First-principles data

[HSE06] rutile stannic oxide [P4₂/mnm], Ag_Sn defect, charge 0, spin 1/2, about C2h symmetry, nucleus: O with 1 Ag at 2.03 Å and 2 Sn at 2.07 to 2.09 Å, 2.03 Å from the atom with the most spin, mean of 2 alike: ¹⁷O principal hyperfine coupling constant (smallest in magnitude) = -7.94 MHz, ¹⁷O principal hyperfine coupling constant (middle by magnitude) = -8.28 MHz, largest-magnitude principal value of the ¹⁷O hyperfine tensor = -28.1 MHz, core-polarization contribution to the ¹⁷O isotropic hyperfine coupling constant = 5.10 MHz
[HSE06] alpha-aluminium oxide, C_O–Ga_Al center, charge +3, spin 1/2, about C1 symmetry, nucleus: O with 1 C at 1.40 Å and 3 Al at 1.90 to 2.21 Å, 1.4 Å from the atom with the most spin: ¹⁷O principal hyperfine coupling constant (smallest in magnitude) = 5.32 MHz, ¹⁷O principal hyperfine coupling constant (middle by magnitude) = 6.76 MHz, largest-magnitude principal value of the ¹⁷O hyperfine tensor = -40.4 MHz, core-polarization contribution to the ¹⁷O isotropic hyperfine coupling constant = 10.9 MHz